{"formula": "L11 PtAg", "sg": "#166", "xc": "GGA-PBEsol", "formation energy [eV atom⁻¹]": -0.04}
{"formula": "LaNbVSi2C", "sg": "P4/mmm", "case": "1 + 1 superlattice", "xc": "r²SCAN", "formation energy [eV atom⁻¹]": -0.66}
{"formula": "SrAgBiSe3", "sg": "P21/m", "xc": "HSE06", "formation energy [eV atom⁻¹]": -0.94}
{"formula": "ScInTe2", "sg": "#164", "case": "1 + 1 superlattice", "xc": "r²SCAN", "formation energy [eV atom⁻¹]": -0.98}
{"formula": "In2H2SeS", "sg": "P1", "case": "1 + 1 superlattice", "xc": "rev-vdW-DF2", "formation energy [eV atom⁻¹]": -0.34}
{"formula": "HfZrAl", "sg": "C2/m", "case": "2 + 2 superlattice", "xc": "r²SCAN+SOC", "remark": "doubtful: it includes the strain energy of another functional's geometry", "formation energy [eV atom⁻¹]": -0.29}
{"formula": "LaAlSe2", "sg": "#6", "xc": "RPA@r²SCAN", "formation energy [eV atom⁻¹]": -1.56}
{"formula": "YNi2Ge2", "sg": "P4/nmm", "xc": "GGA-PBEsol", "formation energy [eV atom⁻¹]": -0.76}
{"formula": "Ag2ScInS4", "sg": "#17", "case": "2 + 2 superlattice", "xc": "GGA-PBEsol", "formation energy [eV atom⁻¹]": -0.76}
{"formula": "BaSr2TeSeS", "sg": "#1", "case": "2 + 2 superlattice", "xc": "r²SCAN", "formation energy [eV atom⁻¹]": -2.26}
{"formula": "TaRhCu", "sg": "#107", "xc": "mBEEF", "remark": "doubtful: it includes the strain energy of another functional's geometry", "formation energy [eV atom⁻¹]": -0.30}
{"formula": "BaGaBi", "sg": "P3m1", "xc": "SevenNet-0+D3(BJ) (machine-learned potential)", "remark": "doubtful: it relaxed to a cell whose proportions differ from the given one's by over 8%", "formation energy [eV atom⁻¹]": -0.63}
{"formula": "MgCdTeSe", "sg": "#123", "case": "1 + 1 superlattice", "xc": "r²SCAN", "formation energy [eV atom⁻¹]": -0.81}
{"formula": "TaNbS4", "sg": "R3m", "case": "2 + 2 superlattice", "xc": "SG4", "remark": "doubtful: it includes the strain energy of another functional's geometry", "formation energy [eV atom⁻¹]": -1.07}
{"formula": "CrZrTaC3", "sg": "#44", "xc": "SevenNet-0 (machine-learned potential)", "formation energy [eV atom⁻¹]": -0.39}
{"formula": "HfCo4Zn", "sg": "#216", "xc": "SevenNet-l3i5 (machine-learned potential)", "formation energy [eV atom⁻¹]": -0.29}